Task: estimate the optB88-vdW result for a neutral V-on-Mo antisite (site 2 of 3) in TaVMo6 (P4/mmm) (32-atom cell).
Answer: N(E) within ~0.4 eV of EF 0.580 states/eV per atom

Q: What does DFT-PBEsol give for the (11-20) surface of SnGeSiO6 (P312) (7.2 Å slab) (remark: doubtful: this method may have relaxed the cell to another structure than the given one)?
A: The specific surface energy is 1.56 J m⁻².

Q: What does optPBE-vdW give for a thin (110)-oriented layer of Ru-Co-Cu-Al compound Ru2CoCuAl4 (approx. thickness 8 Å, Ir instead of the outermost Al)?
A: The net magnetization is 0.12 Bohr magnetons per atom.

Q: What does DFT (LDA) give for neutral Vac_V in a sheet of VSe2H (48-site supercell) (remark: doubtful)?
A: The workfunction is 5.63 eV.

Q: What does DFT-PBEsol give for the magnesium platinum germanide Mg3Pt12Ge (P4/mmm)?
A: The lattice parameter along the a axis is 3.903 Å and the unit cell dimension c is 15.69 Å.

Task: estimate the sX-LDA result for neutral V_Se in a sheet of BiSeBr (36-site supercell) (remark: doubtful).
Answer: conduction band minimum below the vacuum level 4.77 eV

Task: estimate the DFT (LDA) result for the (100) surface of Cd2HgS2Se (Cmc2_1) (18.9 Å slab).
Answer: ionisation energy 5.72 eV

Q: What does DFT-HSE06 give for the hafnium tantalum carbide Hf3Ta4C7 (R-3m)?
A: The N(E) within ~0.4 eV of EF is 0.201 states/eV per atom.

Q: What does optB88-vdW give for the (100) surface of YMnPdSi2 (I-4m2) (4.0 Å film) (remark: doubtful: it includes the strain energy of another functional's geometry)?
A: The specific surface energy is 1.89 J m⁻².

Task: estimate the DFT-r2SCAN result for I_Te (4-fold site) in SnAsTe3 (P-1) (1/18 substitution).
Answer: lattice parameter along the a axis 4.093 Å, b-axis lattice constant 7.681 Å, unit cell dimension c 10.76 Å, mean dopant–neighbour distance over the 4 closest atoms 3.236 Å and volume change per atom 1.839 %

Task: estimate the DFT-r2SCAN result for the (100) surface of U-Pd-Sn compound U2Pd2Sn (P4/mbm) (7.4 Å slab).
Answer: N(E) within ~0.2 eV of EF 1.018 states/eV per atom, spin polarisation near the Fermi level 51.84 % and maximum local spin moment 2.842 μB

Task: estimate the DFT-HSE06 result for the aluminum gallium selenide AlGaSe3 (Cc).
Answer: crystallographic density Dx 3.927 g/cm3, average nearest-neighbour interatomic distance 2.376 Å, lattice parameter along the a axis 10.06 Å, b-axis lattice constant 10.05 Å, unit cell dimension c 7.491 Å and β angle of the conventional unit cell 131.9 °

Task: estimate the DFT-r2SCAN result for Si_P in BaNbP2O8 (P-3m1) (1/6 substitution).
Answer: N(E) within ~0.4 eV of EF 0.340 states/eV per atom

Task: estimate the MACE-MPA-0 (machine-learned potential) result for Mg4La4Bi3SbO2 (Amm2).
Answer: average volume per atom 24.6 A^3/atom

Q: What does PBEsol+DMFT give for the (11-20) surface of Na2LiCoH6 (P-3m1) (5.0 Å film)?
A: The calculated energy band gap is 1.67 eV.

Q: What does DFT-HSE06 give for the (001) surface of Ca-Ag-Sn compound CaAg2Sn (Pmmn) (10.6 Å slab)?
A: The calculated energy band gap is 0.00 eV.

Q: What does AM05 give for the (110) surface of Ba-Ca-Au compound BaCaAu2 (P4/mmm) (5.3 Å slab) (remark: doubtful: it includes the strain energy of another functional's geometry)?
A: The specific surface energy is 0.67 J m⁻².

Task: estimate the rev-vdW-DF2 result for zinc substituting for boron (site 1 of 3) in AlBN2 (Imm2, No. 44) (with 12.5% zinc).
Answer: calculated HOMO-LUMO gap 0.000 eV

Q: What does HSE06+D3(BJ) give for a nanosheet of niobium tungsten molybdenum selenide NbWMoSe6 (Cm) (layer count 2)?
A: The workfunction is 5.59 eV.

Q: What does DFT-r2SCAN give for CuInTe2 (R3m)?
A: The lattice parameter along the a axis is 4.393 Å and the unit cell dimension c is 21.74 Å.

Task: estimate the DFT-PBEsol result for neutral O_i in cubic Laves phase GdNi2 (24-site supercell).
Answer: maximum atomic displacement in the host lattice 0.539 Å

Task: estimate the TM result for neutral Ti_Ir in Hf-Ti-Ir-Zn compound HfTiIr4Zn2 (P4/mmm) (32-site supercell).
Answer: N(E) within ~0.4 eV of EF 0.349 states/eV per atom

Measurements on Ga0.8In0.2As (alloy, F-43m) find a band gap of 1.13 eV (film, 300 K, direct, epitaxial single crystal on (100) GaAs, n = 1e17 to 1e18 cm-3, electroreflectance).
Task: estimate the DFT-HSE06 result for Si substituting for As (site 4 of 5) in InGa4As5 (Cm) (1 in 15).
Answer: calculated widest band gap in the vicinity of the Fermi level 0.984 eV and calculated HOMO-LUMO gap 0.000 eV

Q: What does DFT-HSE06 give for the (10-10) surface of Na-Sr-Bi compound NaSrBi (P-62m) (14.4 Å slab)?
A: The specific surface energy is 0.60 J m⁻².